First-principles data

LAK on r2SCAN geometries gives an In atom (bonded to 6 O; 3.27 Å from the defect) at interstitial H (charge -1; as H on metal; nearest metals Ga at 1.6 Å, In at 2.0 Å, In at 3.1 Å, In at 3.3 Å and In at 3.4 Å) in amorphous phase of In-Ga-Zn-O with 4:1:1 cation stoichiometry (remark: such values missed their lab check, which had only other elements; a learned potential made the glass; usually not the lowest form at this charge; includes a lasting rearrangement of the glass) a ¹¹⁵In nuclear quadrupole coupling constant (C_Q) of -138 MHz.
r2SCAN+rVV10 predicts that the reaction OH* + NH3 → NH2* + H2O (surface group's replacement) on hydroxylated rutile SnO2(110), with 4.7 terminal OH and 4.7 bridging OH per nm² (1.29 nm² cell) (remark: other bonds change too; sensitive to the slab's thickness) has a zero-point energy correction to the reaction energy from the separated reactants to the separated products of 0.06 eV.
finite-field PBEsol gives those unreacted O-H bonds that were held in place (5 per cell) around the step O-H* + O-HfCl3* → (O)2HfCl2* + HCl (earlier: HfCl4 binds at O-H and loses Cl as HCl) on a-InGaZnO4 surface at a coverage of 6.9 OH/nm² (cell area 1.2 nm²) (remark: not checked against measurements; one small patch, and a learned potential made the glass; the product may have lower forms; each bond is taken as a local mode) a total stretching-mode intensity I_IR after the reaction step (surface-normal field) of 116 km/mol.
r2SCAN molecular dynamics gives the recoil ejection of SiCl3 from the surface of hydrogen-terminated silicon (111) surface (one H per topmost atom) after uptake of 5.2 HCl per square nanometer (kick along the outward normal to the group SiCl3 as a whole, which has 1 Si-Si bond to the surface and whose Si lies 1.72 Å below the highest atom, 1.15 nm² cell at 0 K, one trajectory after a recoil of 6.102 eV, the departing fragment being the kicked atoms with any ligands that hung on them, less any that have broken away) a surface-normal kinetic energy of the escaping fragment at 18.39 fs of 5.69 eV, a surface-normal kinetic energy of the escaping fragment at 35.99 fs of 4.91 eV, a surface-normal kinetic energy of the escaping fragment at 55.79 fs of 3.99 eV, a surface-normal kinetic energy of the escaping fragment at 77.79 fs of 3.03 eV, a surface-normal kinetic energy of the escaping fragment at 104.19 fs of 2.06 eV and a surface-normal kinetic energy of the escaping fragment at 137.19 fs of 1.14 eV.
harmonic transition-state theory on r2SCAN+rVV10//rev-vdW-DF2 predicts that the reaction Ir(MeCp)(chd)* → Ir(cyclo[CH2CHCHCHCHCH])(MeCp)* + H* on Ir(211) precovered with 7.7 O per nm² (1.82 nm² cell, chd: 1,3-cyclohexadiene) (remark: the same calculation in rev-vdW-DF2 missed its lab check on clean surfaces' barriers; the barrier may be far too high, as the path may not begin at the reactant's lowest pose; may be too fast, as any rise to the separated fragments isn't counted) has a log10 of the reactive sticking coefficient at 300 °C, neglecting site blocking by the layer of 0.0.
r2SCAN meta-GGA predicts that the fluorine–fluorine complex (F_i–F_i) in germanium (Ge) (at the measured lattice, charge 0, C2h symmetry, local vibrational mode: the highest of 4, shared by the defect's F and F) (remark: the cell may be too small) has an ω_harm of 435 cm-1 and a harmonic vibrational frequency (64-site supercell, single k-point) of 441 cm-1.
PBE0-D3(BJ)//ωB97X-D3(BJ) predicts that the gas-phase dissociation Nb(O)H(OiPr)2 → NbH(OiPr)2 + O (remark: not checked against measurements) has a bond dissociation energy D_0 of 7.43 eV.
G0W0@r2SCAN + r2SCAN relaxation energies predicts that Pd on Ti's site in rhombohedral BaTiO3 (R3m) (remark: not converged with the cell's size; less sure for a partly filled d or f shell; a charge may not be stable; a lower state may be missing; the carriers may be the host's own; the host's gap is unsure; a doubtful quasiparticle; not checked against measurements) has an E(-3/-4) - E_VBM of 4.13 eV.
r2SCAN meta-GGA gives a Ga atom (bonded to 5 O; 2.00 Å from the defect) at an O vacancy (charge +2; the missing O was bonded to 3 Ga; nearest metals Ga at 1.7 Å, Ga at 2.0 Å, Ga at 2.8 Å, Ga at 3.3 Å and Ga at 3.3 Å) in Ga2O3 in the amorphous state (remark: not checked against measurements; a learned potential made the glass; includes a lasting rearrangement of the glass; without the cell's charged background, about 0.2 eV higher per unit of positive charge; with the core hole its sign may differ) a ΔE_B(Ga 1s, initial state) with respect to the pristine-film Ga average of 0.41 eV and a Ga 1s binding energy shift without final-state effects, relative to the same atom in the absence of the defect of 0.14 eV.
HSE06 on r2SCAN+rVV10 geometries predicts that rock-salt AlN with 6.25% of the cations replaced by Mg and 2.08% of the N atoms removed for charge neutrality (stress-free, Al45Mg3N47 SQS supercell, one configuration) (remark: the same calculation in r2SCAN+rVV10 missed its lab check) has an energy referenced to the wurtzite polymorph of 223.7 meV per formula unit.
ωB97X-D3(BJ) gives the transition state of the gas-phase protolysis Pt(CH3)Cl(CO)2 + HCl → PtCl2(CO)2 + CH4 (singlet path) a forming H–C bond length of 1.29 angstrom and a forming-bond H-C Mayer BO of 0.48.
r2SCAN+rVV10 gives H adsorbed on clean ZrN(100), coverage 4.8 nm⁻² (0.84 nm² surface cell) (remark: a rebuilt layer, which a real surface needn't reach) a pre-modification mean Bader charge of surface Zr that becomes bonded to 1 added H of 1.99 e, a ⟨q_Bader⟩ after modification, surface Zr coordinated by 1 added H of 2.15 e, an average initial length of the Zr–N back bonds left unbroken by the modification, for surface Zr atoms that bond to 1 added H of 2.268 angstrom and a mean bond distance from surface Zr carrying 1 added H to its back-bonded N neighbours, intact bonds, after modification of 2.280 angstrom.
RPBE predicts that boundary diffusion of the substitutional-Cu/Ru-site-vacancy pair along the Σ3 (112) symmetric tilt boundary with [1-10] tilt axis in CsCl-type RuAl (remark: not checked against measurements) has a defect formation energy at the boundary minus that of the same defect in bulk RuAl of -0.33 eV.
DD-PBE0 on HSE06 geometries predicts that the fluorine–calcium complex (F_i–Ca_Ga) in gallium nitride (GaN) (q = -1, S = 1/2, approximately C1 symmetry) has a N↑ − N↓ summed over all Ca atoms of 0.03 electrons, a N↑ − N↓ summed over all F atoms of 0.04 electrons, a N↑ − N↓ summed over all Ga atoms of -0.01 electrons and a N↑ − N↓ summed over all N atoms of 0.94 electrons.
r2SCAN on HSE06 geometries gives the beryllium–beryllium complex (Be_B–Be_B) in h-boron nitride (P63/mmc, No. 194) (at the measured lattice, charge +1, spin 3/2, about C1 symmetry, nucleus: N with 2 B at 1.46 Å and 1 Be at 1.67 Å, 2.55 Å from the atom with the most spin) a ¹⁴N nuclear quadrupole coupling constant of 3.49 MHz and a ∫(ρ↑ − ρ↓) dV over the atom's Voronoi cell of 0.529 electrons.
HSE06 on r2SCAN geometries predicts that a Ga atom (bonded to 4 O and 1 H; to 4 O without the defect; 1.72 Å from the defect) at interstitial H (charge -1; as H on metal; nearest metals Zn at 1.6 Å, Ga at 1.7 Å, Ga at 3.1 Å, Zn at 3.2 Å and Zn at 3.4 Å) in a-GaZnO (Ga:Zn = 1:5) (remark: such values missed their lab check; a learned potential made the glass; usually not the lowest form at this charge) has a C_Q(⁷¹Ga) of 8.7 MHz.
PBEsol ΔSCF on HSE06 geometries predicts that an In atom (bonded to 6 O at 2.08 to 2.41 Å; 2.8 Å from the defect's centre; 0.7 Å into the amorphous InGaZnO4 from the interface) at an O vacancy with added N (charge +5; 1.9 Å into the amorphous InGaZnO4 from the interface) in a stack of all-amorphous Al2O3-on-InGaZnO4 stack (remark: atoms' shifts narrowly missed their lab check; one small model of the interface; includes a wider rearrangement of the stack; an unsure alignment; atoms move off their sites; the passivant doesn't stay bonded at the defect) has an In 3d BE shift vs. the same atom without the defect of 1.03 eV, an initial-state term of ΔE_B(In 3d) relative to the same atom in the defect-free model of 1.14 eV and a final-state component of the In 3d CLS vs. the same atom in the defect-free cell of -0.11 eV.
PBEsol on r2SCAN geometries predicts that Ta migration by the vacancy mechanism in V2AlC (P63/mmc) (on Al's site, paired with a vacancy of Al) (remark: the same calculation in r2SCAN missed its lab check) has a diffusion activation energy at constant vacancy concentration of 1.19 eV.
PBEsol on HSE06 geometries predicts that the vacancy–titanium complex (V_Mg–Ti_Mg) in magnesium oxide (MgO) (charge -2, spin 1, about C2v symmetry, nucleus: Ti with 6 O at 2.09 to 2.21 Å, part of the defect and with the most spin) (remark: not checked against measurements) has a C_Q(⁴⁷Ti) of -31.9 MHz.
r2SCAN+rVV10 gives Sn/Ni(111) (single adatom) (remark: this method missed its lab check on barriers) a lowest hopping diffusion barrier of 0.071 eV.
r2SCAN meta-GGA gives Os on Rh's site in RhSi (Pnma) a Bader charge on Os of -1.14 e, a local magnetic moment on Os of 0 μB, a relaxation volume ΔV_rel of 0.4 Å^3, a nearest Os–Si separation of 2.42 angstrom and a nearest Os–Rh separation of 2.87 angstrom.
transition-state theory on HSE06-D3(BJ)//r2SCAN+rVV10 gives the ligand transfer O* + TaF5 → O-TaF4* + F*, which hands F to a top In atom (originally bonded to 5 O) on bare (111) facet of bixbyite-structured In2O3 (1.78 nm² surface cell) (remark: not checked against measurements; a higher saddle may lie on the way; the barrier may be largely the molecule's release from another site; the ligand ends on another atom) a base-10 logarithm of the forward rate constant in s⁻¹ at 150 °C, with the adsorbed state as the initial state of -0.6, a base-10 logarithm of the forward rate constant in s⁻¹ at 250 °C, with the adsorbed state as the initial state of 2.1 and a base-10 logarithm of the forward rate constant in s⁻¹ at 350 °C, with the adsorbed state as the initial state of 3.9.
RPBE on rescaled r2SCAN geometries predicts that a freestanding (11-20) thin film (t = 1.2 nm) of Al3Ni2 (P-3m1, No. 164) (6-atomic-layer-thick film) (remark: this method missed its lab check on elements' work functions) has a WF of 4.58 eV.
DFT (PBEsol) predicts that the band of the Mo-O stretch of O bonded to Hf and Mo (one mode per cell) at the reacting site after the step O-H* + O-MoO2Cl* → (O)2MoO2* + HCl (earlier: MoO2Cl2 binds at O-H and loses Cl as HCl) on hydroxylated (001) face of monoclinic-phase HfO2 with bridge-bonded OH at an areal density of 7.6 nm⁻² (cell area 1.1 nm²) (remark: not checked against measurements; the product may have lower forms) has a surface-normal component of the infrared intensity per cell of 13 km/mol.
r2SCAN ΔSCF gives the titanium–lanthanum complex (Ti_Hf–La_Hf) in hafnium silicate (HfSiO4) (I41/amd, No. 141) (charge -1, atom: Ti with 8 O at 1.96 to 2.69 Å, part of the defect) (remark: such values missed their lab check, which had only other elements) a Ti 2p core-level binding energy shift relative to substitutional Ti on the Hf site in charge state 0 of -0.28 eV, an initial-state contribution to the Ti 2p core-level shift relative to substitutional Ti on the Hf site in charge state 0 of -0.35 eV and a final-state component of the Ti 2p CLS (vs. Ti_Hf with q = 0) of 0.07 eV.
ωB97X-D3(BJ) gives the transition state of the gas-phase protolysis Al(CH3CH(CH3)O)(CH3)2 + HBr → Al(CH3CH(CH3)O)(CH3)Br + CH4 (singlet pathway) a magnitude of the imaginary vibrational frequency of 589 cm-1 and an overall charge on the first reactant's atoms by Hirshfeld (stockholder) partitioning of -0.05 e.
ωB97X-D3(BJ) predicts that gaseous Co(CO)(NO)(thf)⁺ (doublet, cation of: carbonyl(nitrosyl)(tetrahydrofuran)cobalt) has a zero-point vibrational energy of 3.640 eV.
harmonic transition-state theory on r2SCAN+rVV10//rev-vdW-DF2 gives the reaction Ni(tmeda)Cl2* → NiCl2* + tmeda* on Ni/Si-terminated NiSi(111) precovered with 3.9 I per nm² (1.54 nm² cell, tmeda: tetramethylethylenediamine) (remark: the same calculation in rev-vdW-DF2 missed its lab check on clean surfaces' barriers; the path may rise further; only an estimate, as no saddle converged; may be too fast, as any rise to the separated fragments isn't counted; may be bound too weakly, as this method favours another spin) a log10 k_fwd (s⁻¹) at 200 °C of 8.0, a log10 k_fwd (s⁻¹) at 300 °C of 8.7 and a log10 k_fwd (s⁻¹) at 400 °C of 9.1.
PBEsol ΔSCF on HSE06 geometries predicts that an O atom (bonded to 2 Si at 1.63 to 1.64 Å with an angle of 126°; 2.7 Å from the defect's centre; 1.1 Å into the amorphous SiO2 from the interface) at an O vacancy with added N (charge -1; 1.7 Å into the amorphous SiO2 from the interface) in a stack of amorphous InGaZnO4 capped with amorphous SiO2 (model no. 2) (remark: atoms' shifts narrowly missed their lab check; one small model of the interface) has an O 1s BE shift vs. the same atom without the defect of -0.55 eV, an initial-state term of ΔE_B(O 1s) relative to the same atom in the defect-free model of -0.56 eV and a final-state component of the O 1s CLS vs. the same atom in the defect-free cell of 0.01 eV.
HSE06 hybrid DFT predicts that the hydrogen–niobium complex (H_i–Nb_Zr) in monoclinic zirconia (charge -1, spin 1/2, about C1 symmetry, nucleus: Nb with 1 H at 1.77 Å and 7 O at 2.08 to 2.34 Å, part of the defect and with the most spin) (remark: transition-metal guests' couplings missed their lab check; much of the isotropic part may be the PAW potential's error; the PAW potential put a test molecule's isotropic part far off; the orbital term is left out, and may be large) has a ⁹³Nb HFC principal value (smallest in magnitude) of -170 MHz, a principal component of A(⁹³Nb) with the second-largest absolute value of -252 MHz, a largest-magnitude ⁹³Nb A-tensor eigenvalue of -505 MHz and a core contribution to the ⁹³Nb Fermi contact term of -49.2 MHz.
optB86b-vdW on r2SCAN geometries predicts that titanium diffusing by the vacancy mechanism in trinickel silicide (Ni3Si) (Pm-3m, No. 221) (substitutional on the Ni site, paired with V_Ni) (remark: not checked against measurements; an upper bound; activation energies built on it missed their lab check) has a 3D migration barrier of 1.00 eV and a highest transition-state energy among the impurity hops, referenced to the ground-state impurity–vacancy complex of 0.33 eV.
PBEsol on r2SCAN geometries predicts that a knocked-on arsenic atom in aluminum arsenide (AlAs) (F-43m, No. 216) (PKA bonded to 4 Al, 144-atom supercell, T = 0 K, recoil about 3° off [-1-1-1] and 3° from the direction to a bonded neighbor, impact parameter 0.1 Å with the Al atom 2.5 Å ahead, single trajectory at a PKA energy of 11.9 eV) (remark: not checked against measurements) has a trajectory's peak potential energy above that of the defect-free crystal of 8.02 eV.